{"compound": "HfO2", "space_group": "Pca21", "system": "Mg on Hf's site next to Si on Hf's site, charge -3, C1 symmetry", "method": "r2SCAN", "average Si–O bond length over 3 bonds to the defect Si [Å]": 1.679, "total magnetic moment (spin contribution) [Bohr magnetons]": 1}